H trapped at a vacancy of N in Ti2N (P42/mnm) was studied in r²SCAN+rVV10 on rescaled r²SCAN geometries (remark: not checked against measurements), where its log10 of the vacancies per host atom needed to trap half of the H (100 °C) equals -5.7, its log10 of the vacancies per host atom needed to trap half of the H (400 °C) equals -3.3 and its log10 of the vacancies per host atom needed to trap half of the H (800 °C) equals -2.2.
H bound to the Ti vacancy in TiAl (P4/mmm) was studied in PBEsol on rescaled r²SCAN geometries (remark: not checked against measurements; run without spin, though r2SCAN would give the crystal moments), where its log10 of the vacancies per host atom needed to trap half of the H (100 °C) equals -3.6, its log10 of the vacancies per host atom needed to trap half of the H (400 °C) equals -2.4 and its log10 of the vacancies per host atom needed to trap half of the H (800 °C) equals -1.8.
Within DFT (r2SCAN), H bound to the Nb vacancy in NbN (P-6m2) (remark: not checked against measurements) is found to have a log10 of the vacancies per host atom needed to trap half of the H (100 °C) of -10.2, a log10 of the vacancies per host atom needed to trap half of the H (400 °C) of -6.0 and a log10 of the vacancies per host atom needed to trap half of the H (800 °C) of -4.0.
Within RPBE on rescaled r²SCAN geometries, H trapped at a vacancy of Mo in MoC (P-6m2) (remark: not checked against measurements) is found to have a log10 of the vacancies per host atom needed to trap half of the H (100 °C) of -13.9, a log10 of the vacancies per host atom needed to trap half of the H (400 °C) of -8.1 and a log10 of the vacancies per host atom needed to trap half of the H (800 °C) of -5.5.